Calculated properties

## AuNCO in Pm, monoclinic
rev-vdW-DF2 results
50th-percentile optical transition energy: 3.321 eV

## anti-CdCl2-type diyttrium carbide, (10-10)-plane biaxial strain: +1.5%, cell clamped out of plane
SCAN results
DOS within ~0.2 eV of E_F: 0.787 states/eV per atom
mean carrier speed at the Fermi energy: 2.237 10⁵ m/s

## RhCaCl6 in R-3, rhombohedral, +2.25% shear, axes [0001] and [11-20]
PBEsol+DMFT results
long-time d-shell moment in the paramagnet (maximum over sites): 0.533 Bohr magnetons
maximum equal-time d-shell moment: 1.371 Bohr magnetons
mass enhancement m*/m: 1.548

## RuCr2 in Fd-3m, cubic
HSE12s results
theoretical E_gap: 0.00 eV

## Y2Ir4InGe3 in P-4m2
HSE06 results
V/N: 18.3 Å3/atom

## silver ferrite (AgFeO2) in P63/mmc, hexagonal, up-up-down-down antiferromagnetic order
r2SCAN results
maximum local spin moment: 3.842 Bohr magnetons

## ordered In0.625Ga0.375Bi in C2/m, monoclinic
MACE-MPA-0 (machine-learned potential) results
Voigt–Reuss–Hill shear modulus: 10.40 GPa
Young's modulus E in the Hill approximation: 28.95 GPa
Voigt-Reuss-Hill Poisson ratio ν_VRH: 0.392
aggregate compressional wave velocity V_P: 2.600 km s⁻¹
shear sound speed (polycrystalline): 1.097 km s⁻¹
Debye characteristic temperature from elastic data: 119.5 K

## PtNi3La4O10 in P-1, triclinic
PET-OMat-S (machine-learned potential) results
remark: without LO-TO splitting
highest Γ-point phonon frequency: 620 cm^-1

## InPd5Co4 in P4/mmm, tetragonal
r2SCAN results
magnetic moment: 0.95 μB per atom

## RhCaRbF6 in F-43m, cubic
MS2 results
remark: doubtful: it includes the strain energy of another functional's geometry
ΔH_f: -2.45 eV atom⁻¹

## ordered Cs2AuSb0.5P0.5 in Amm2, orthorhombic
r2SCAN results
directionally averaged hole effective mass (harmonic mean): 1.021 m0

## ZrPdSi in P63mc
PBEsol+DMFT results
long-time d-shell moment in the paramagnet (maximum over sites): 0.015 Bohr magnetons
maximum equal-time d-shell moment: 0.813 Bohr magnetons
mass enhancement m*/m: 1.009

## ordered CdS0.2Se0.2Te0.6 in Cm, monoclinic, +4.5% equibiaxial strain in (001)
r2SCAN results
V/N: 32.4 Å3/atom

## ordered CdS0.75Se0.25 in Pmc21, orthorhombic
PET-OMat-S (machine-learned potential) results
V/N: 27.1 Å3/atom

## C2Cl4N3P in Cmcm, orthorhombic, pressure: 0.5 GPa
GW (G₀W₀@PBEsol) results
theoretical min. direct gap: 5.973 eV

## SrTa2Sb2O11 in Cm
r2SCAN results
V/N: 15.5 Å3/atom